Computed values

AuN2 (space group Fmmm)
functional: DFT-LDA
computed energy gap: 0.00 eV

β-gallium(III) oxide (space group C2/m), under biaxial strain of +4.5% in the (001) plane
functional: PBE0@PBE
computed energy gap: 3.92 eV
expt.: unstrained Ga2O3 (C2/m): band gap 4.85 eV (300 K)